According to r2SCAN, Sn in P6<sub>3</sub>/mmc has a Θ<sub>D</sub> (elastic) of 215.6 K. Measurements on Sn (phase not stated) find a Debye temperature of 195 K (0 K, calorimetric, low-temperature limit).
At the SG4 level, Mg<sub>2</sub>TiPb in P4/mmm (cell parameters taken from Mg<sub>2</sub>TiHg) shows a Θ<sub>D</sub> (elastic) of 354.2 K.
According to PET-OMat-S+D3(BJ) (machine-learned potential), RbAlS<sub>2</sub> in C2/c has a Θ<sub>D</sub> (elastic) of 193.9 K.
According to rev-vdW-DF2, CdTe in Pnma has a Θ<sub>D</sub> (elastic) of 128.7 K. Measurements on CdTe (cubic, F-43m) find a Debye temperature of 162 K (300 K).